compound; case; functional; remark; result
clean Co(0001); "reaction CoCp2 → C10H9Co* + H* (by C-H scission; CoCp2 = bis(cyclopentadienyl)cobalt) at a full inhibitor layer of aniline (bound by aniline → C6H6N* + ½ H2; 2.0 per nm²), less one molecule per cell,, 1.47 nm² cell, gas at 10 Pa"; transition-state theory on rev-vdW-DF2//r2SCAN+rVV10; "not checked against measurements; an unconfirmed saddle; with estimated vibrations"; log10 of the surface reaction rate constant relative to the adsorbed state, k in s⁻¹, T = 250 °C 10.1
a 2-atom Zn cluster on bare monoclinic HfO2(-111); lowest heaped or upright form; r2SCAN+rVV10; -; "shortest Zn-Zn distance in the cluster 2.64 Å; d_min(O_surf) 2.11 Å; net Bader charge of the cluster 0.14 e; Hirshfeld-partitioned net spin moment on the supported cluster 0.0 μB; E_adh, frozen free-cluster reference (positive = bound) 0.91 eV"
surface-bound Zn(C2H5)(acac) on Cu(111); acac: acetylacetonate; rev-vdW-DF2; this method missed its lab check; "adsorption energy E_ads (negative = bound) -1.19 eV; formation energy (reference phases: Zn(s), CH4(g), H2O(g), H2(g)) 5.78 eV"
polar orthorhombic (Pca21) Hf0.25Zr0.75O2 with Sc on 6.25% of the cation sites and compensating vacancies on 1.56% of the O sites; stress-free, one quasi-random Zr23Hf7Sc2O63 cell; HSE06 hybrid DFT; -; "average low-frequency dielectric constant at constant strain 23.6; static relative permittivity ε_r along the long axis a at constant strain 20.2; constant-strain static dielectric constant, b-axis component 24.8; polar-axis (c) static dielectric constant, strain-clamped 25.6"